DFT results

bare β-Si3N4 (10-10) surface, C atom (in CH3; bonded to 3 H, and to Si of the surface; one of 2 alike) of reacted InMe3 (split into CH3In (on N) and 2 × CH3 (on Si)), coverage 0.76 per nm²
functional: r2SCAN ΔSCF on r2SCAN+rVV10 geometries
remark: not checked against measurements; other products may be lower
core-level C 1s binding-energy shift (relative to C bonded to 3 H and In in gaseous InMe3): 0.99 eV
initial-state part of the C 1s shift (relative to C bonded to 3 H and In in gaseous InMe3): 1.57 eV
final-state (screening) part of the C 1s shift (relative to C bonded to 3 H and In in gaseous InMe3): -0.58 eV

bare monoclinic HfO2(001), C atom (bonded to 3 H and N; one of 6 alike) of intact adsorbed HfCp(NMe2)3, coverage 0.95 per nm²
functional: r2SCAN ΔSCF on r2SCAN+rVV10 geometries
remark: not checked against measurements; the surface is metastable, as it has a lower form; partly dissociated, with a bond stretched by over 18%; a bond of the surface opens
core-level C 1s binding-energy shift (relative to C bonded to 3 H and N in gaseous HfCp(NMe2)3): -0.25 eV
initial-state part of the C 1s shift (relative to C bonded to 3 H and N in gaseous HfCp(NMe2)3): 0.62 eV
final-state (screening) part of the C 1s shift (relative to C bonded to 3 H and N in gaseous HfCp(NMe2)3): -0.87 eV

bare Mo(110) slab, C atom (bonded to H, 2 C and Ru; one of 4 alike) of intact adsorbed (2,4-dimethylpentadienyl)(ethylcyclopentadienyl)ruthenium, coverage 0.89 per nm²
functional: RPBE ΔSCF on r2SCAN+rVV10 geometries
remark: not checked against measurements; partly dissociated, with a bond stretched by over 18%; a charge-transfer final state, so the main line may lie higher
core-level C 1s binding-energy shift (relative to C bonded to H, 2 C and Ru in gaseous Ru(EtCp)(dmpd), a mean over 4 such atoms, after adding the adsorbate-free surface's work function): -0.72 eV

bare Ir(111) slab, C atom (bonded to 3 H and C; one of 4 alike) of intact adsorbed Zr(NEtMe)4, coverage 0.63 per nm²
functional: PBEsol ΔSCF on r2SCAN+rVV10 geometries
remark: not checked against measurements; a charge-transfer final state, so the main line may lie higher
core-level C 1s binding-energy shift (relative to C bonded to 3 H and C in gaseous Zr(NEtMe)4, after adding the adsorbate-free surface's work function): 0.14 eV

(2×2)-O/Ru(0001) (0.25 ML, hcp hollow), C atom (bonded to 3 H and O) of intact adsorbed Hf(MeCp)2Me(OMe), coverage 0.57 per nm²
functional: RPBE ΔSCF on r2SCAN+rVV10 geometries
remark: not checked against measurements; at best metastable, as a reacted form is lower
core-level C 1s binding-energy shift (relative to C bonded to 3 H and O in gaseous Hf(MeCp)2Me(OMe), after adding the adsorbate-free surface's work function): -1.08 eV

hydroxylated α-Al2O3(0001) slab carrying 15.3 bridging OH groups per square nanometer of surface, C atom (in a molecule with no bond to the surface; bonded to 3 H and Si; one of 3 alike) of intact adsorbed SiMe3(NMe2), coverage 0.73 per nm²
functional: PBEsol ΔSCF on r2SCAN+rVV10 geometries
remark: not checked against measurements
core-level C 1s binding-energy shift (relative to C bonded to 3 H and Si in gaseous SiMe3(NMe2)): -0.85 eV

bare Cu(111) slab, C atom (bonded to 3 H and N; one of 4 alike) of intact adsorbed Hf(NEtMe)4, coverage 0.67 per nm²
functional: RPBE ΔSCF on r2SCAN+rVV10 geometries
remark: not checked against measurements
core-level C 1s binding-energy shift (relative to C bonded to 3 H and N in gaseous Hf(NEtMe)4, a mean over 4 such atoms, after adding the adsorbate-free surface's work function): -0.78 eV

α-cristobalite SiO2(101) with 4.9 single silanols per nm², C atom (in C7H10HfN; bonded to H, 2 C and Hf; one of 5 alike) of the adsorbed product of the step O-Hf(C5H5)(NMe2)2* → O-Hf(C5H5)(NMeCH2)* + HNMe2 (earlier: HfCp(NMe2)3 binds at O-H and loses NMe2 as HNMe2), coverage 0.61 per nm²
functional: PBEsol ΔSCF on r2SCAN+rVV10 geometries
remark: not checked against measurements; the product may have lower forms
core-level C 1s binding-energy shift (relative to C bonded to H, 2 C and Hf in gaseous HfCp(NMe2)3): -0.07 eV

(2×2) phase of fcc-site O on Pt(111) at 1/4 ML coverage, C atom (in C8H10O2Ru; bonded to 3 H and C; one of 2 alike) of the adsorbed product of the step Ru(dmbd)(CO)3 → Ru(dmbd)(CO)2* + CO* (dmbd = 2,3-dimethylbutadiene), coverage 0.94 per nm²
functional: RPBE ΔSCF on r2SCAN+rVV10 geometries
remark: not checked against measurements; the program warned about the relaxation's electronic state; the product may have lower forms
core-level C 1s binding-energy shift (relative to C bonded to 3 H and C in gaseous Ru(dmbd)(CO)3, after adding the adsorbate-free surface's work function): -0.75 eV

bare anatase TiO2(101), C atom (bonded to H and 2 C) of intact adsorbed pyrrole, coverage 0.86 per nm²
functional: PBEsol ΔSCF on r2SCAN+rVV10 geometries
remark: not checked against measurements
core-level C 1s binding-energy shift (relative to C bonded to H and 2 C in gaseous pyrrole): -0.48 eV